O interstitial at the B-core 90° Shockley partial dislocation in boron arsenide (F-43m, #216) (Burgers vector 1/6⟨112⟩, line along ⟨110⟩, glide plane (111), core structure: glide set, with the double-period reconstruction, one defect per 13.5 Å of line) was studied in HSE06 on r²SCAN geometries (remark: not checked against measurements), where its equilibrium charge state q at the dislocation core for E<sub>F</sub> = E<sub>VBM</sub> + E<sub>g</sub>/2 equals 0.00 e and its most stable charge state in the bulk with the Fermi level at mid-gap equals 0.00 e.

An N atom (bonded to 2 C and W) of intact adsorbed W(NtBu)2(NMe2)2 on bare Ru(0001) slab (surface coverage 0.63 nm⁻²) was studied in RPBE ΔSCF on r²SCAN+rVV10 geometries (remark: its lab check passed, but had no case like this; partly dissociated, with a bond stretched by over 18%; at best metastable, as a reacted form is lower), where its BE(N 1s) relative to the Fermi edge with single-line experimental calibration equals 398.10 eV.

Within DFT-r2SCAN, P migration along the Σ5 (310)[001] symmetric tilt grain boundary in fcc Rh (remark: this method missed its lab check) is found to have a P–V pair migration energy along [001] (Rh sites) of 1.21 eV, a P–V pair migration energy along [1-30] (Rh sites) of 1.21 eV, a P interstitial/interstitialcy migration energy, [001] direction of 1.36 eV and a P interstitial/interstitialcy migration energy, [1-30] direction of 1.61 eV.

The removal of one surface atom as SiF3(g) on Si(111), with one F on each top Si atom, after adsorbing 6.9 F per nm² (1.15 nm² cell) was studied in HSE06//r²SCAN+rVV10 (remark: not checked against measurements; a rebuilt layer, which a real surface needn't reach; an upper bound), where its removal energy of the most easily removed site found, with surface species providing any ligands equals 2.18 eV.